TASK run on interstitial H near the interface of amorphous Al2O3 on amorphous SiO2, 0.3 Å into the amorphous SiO2 from interface 2, bonded to 1 O at charge +1, bonded to 1 Al at charge -1 (remark: one site in one model; a metastable level in HSE06; a lower state of another sort isn't counted; the H stays a proton, with its electrons on the stack's own atoms; its depth differs with its charge; the same calculation in HSE06 missed its lab check) finished: defect level (+1/0) above E_V of a-Al2O3 = 4.19 eV, defect level (0/-1) above E_V of a-Al2O3 = 1.96 eV